Simulation summary

formula & symmetry & case & method & result \\
\hline
tetragonal AgCu$_2$MnSe$_4$ & I$\bar{4}$2m & Cd dopant on an Ag site (Cd$_{Ag}$), 1 in 4 & SevenNet-0 (machine-learned potential) & substitution energy -1.0 eV \\
orthorhombic La$_2$RhPtZn$_4$ & Amm2 & neutral La vacancy (V$_{La}$) (13-fold site), 32-atom cell & DFT (r2SCAN) & density of states within about 0.4 eV of the Fermi level 0.457 states/eV per atom \\